* niningerite (magnesium sulphide), electrons in the conduction band: PBEsol on HSE06 bands maximum phonon energy 51 meV